First-principles data

Within rigid-ion Morse (force field), monoclinic Gd2O3 (C2/m) (-3.6% biaxial strain in the (001) plane, other dimensions held) is found to have an energy relative to the unstrained cell of 31.40 meV/atom and a mean in-plane stress, positive in tension of -10.46 GPa. ZrTiO4 (P21212) (-1.5% biaxial strain in the (010) plane, other dimensions held) was studied in PET-OMat-S (machine-learned potential), where its energy relative to the unstrained cell equals 7.188 meV/atom and its mean in-plane stress, positive in tension equals -6.871 GPa. Ba2CaAs2 (Cmc21) (+3.6% biaxial strain in the (001) plane, other dimensions held) was studied in DFT (PBEsol) (remark: doubtful), where its energy relative to the unstrained cell equals 20.84 meV/atom. SnZnLi₂S₄ (I4̄2m) (under uniaxial strain of +1.5% in the [100] direction) was studied in r2SCAN meta-GGA, where its energy relative to the unstrained cell equals 0.435 meV/atom and its uniaxial stress, positive in tension equals 0.469 GPa. Within EAM (force field), Fe2Pt3Ni3 (P-4m2) (-3% biaxial strain in the (001) plane) is found to have an energy relative to the unstrained cell of 11.28 meV/atom and a mean in-plane stress, positive in tension of -5.288 GPa. Within PET-MAD-S 1.6 (machine-learned potential), ZnCdSeTe (Pmm2) ((001) in-plane biaxial strain of +1%) is found to have an energy relative to the unstrained cell of 0.956 meV/atom and a mean in-plane stress, positive in tension of 0.521 GPa. Within MACE-MPA-0 (machine-learned potential), VTi₂HfO₈ (Pmmm) (+2% strain along [001], no Poisson relaxation) is found to have an energy relative to the unstrained cell of 5.408 meV/atom and a uniaxial stress, positive in tension of 7.523 GPa. Within PBE+U, Zn₃Cd₂MgSe₆ (P31m) (+2.4% strain along [11̄00], no Poisson relaxation) (remark: doubtful: it includes the strain energy of another functional's geometry) is found to have an energy relative to the unstrained cell of -11.50 meV/atom. Within DFT (PBEsol), Ba3Si6N2O12 (P-3) (+1% uniaxial strain along [1-100]) is found to have an energy relative to the unstrained cell of 0.455 meV/atom and a uniaxial stress, positive in tension of 1.252 GPa. In₂Sc₅N₇ (C2/m) ((001) in-plane biaxial strain of -2.25%) was studied in DFT (PBEsol), where its energy relative to the unstrained cell equals 17.26 meV/atom and its mean in-plane stress, positive in tension equals -10.68 GPa. SiGe (Pmm2) ((001) in-plane biaxial strain of +0.8%) was studied in GFN1-xTB (tight binding), where its energy relative to the unstrained cell equals 1.039 meV/atom and its mean in-plane stress, positive in tension equals 0.892 GPa. Within rigid-ion Morse (force field), Zn₅NiO₆ (P3m1) ((0001) in-plane biaxial strain of +2%) is found to have an energy relative to the unstrained cell of 4.609 meV/atom and a mean in-plane stress, positive in tension of 2.922 GPa. SiO₂ (C2) (under uniaxial strain of -3% in the [010] direction) was studied in DFT (PBEsol), where its energy relative to the unstrained cell equals 3.353 meV/atom and its uniaxial stress, positive in tension equals -1.957 GPa. Within DFT-LDA, Sn₅CdO₆ (Pmm2) ((001) in-plane biaxial strain of -1.5%) is found to have an energy relative to the unstrained cell of 3.698 meV/atom and a mean in-plane stress, positive in tension of -2.520 GPa. TiY₃O₆ (P6̄2m) ((0001) in-plane biaxial strain of +1%) was studied in MACE-MPA-0 (machine-learned potential), where its energy relative to the unstrained cell equals 1.321 meV/atom and its mean in-plane stress, positive in tension equals 1.194 GPa. Within DFT (PBEsol), Ga₄N₂PAs (I4̄2m) (under biaxial strain of +3% in the (110) plane, other dimensions fixed) is found to have an energy relative to the unstrained cell of 21.68 meV/atom and a mean in-plane stress, positive in tension of 6.833 GPa. Within DFT-LDA, SnGe₃Te₄ (C2/m) (-3.6% strain along [100], no Poisson relaxation) is found to have an energy relative to the unstrained cell of 10.26 meV/atom and a uniaxial stress, positive in tension of -3.462 GPa. CdAu₄La₂Ge (R3̄m) ((101̄0) in-plane biaxial strain of +2.4%) was studied in DFT (PBEsol), where its energy relative to the unstrained cell equals 5.386 meV/atom and its mean in-plane stress, positive in tension equals 1.780 GPa. Within PET-MAD-S 1.6 (machine-learned potential), Ga₂MgGeN₄ (I4̄) ((110) in-plane biaxial strain of +3%) is found to have an energy relative to the unstrained cell of 24.70 meV/atom and a mean in-plane stress, positive in tension of 10.94 GPa. 8H-SiC (P6₃mc) (+1% strain along [11̄00], no Poisson relaxation) was studied in PET-OMAD-S (machine-learned potential), where its energy relative to the unstrained cell equals 1.532 meV/atom and its uniaxial stress, positive in tension equals 4.650 GPa. Within GFN1-xTB (tight binding), an ultrathin sheet of Mo₂WS₄TeSe (+3% in-plane biaxial strain) is found to have an energy relative to the unstrained cell of 16.84 meV/atom and a mean in-plane stress, positive in tension of 2.750 N/m. Within DFT (PBE), Zr₂CeCaO₇ (Imma) ((100) in-plane biaxial strain of -1.5%) is found to have an energy relative to the unstrained cell of 5.962 meV/atom and a mean in-plane stress, positive in tension of -4.426 GPa. An ultrathin sheet of MoWO₆ (+0.75% in-plane biaxial strain) was studied in DFT (PBEsol), where its energy relative to the unstrained cell equals 0.876 meV/atom and its mean in-plane stress, positive in tension equals 1.618 N/m. CuAuHf₄ (C2/m) (under biaxial strain of -3% in the (001) plane, other dimensions fixed) was studied in MACE-MPA-0 (machine-learned potential), where its energy relative to the unstrained cell equals 36.10 meV/atom and its mean in-plane stress, positive in tension equals -10.54 GPa.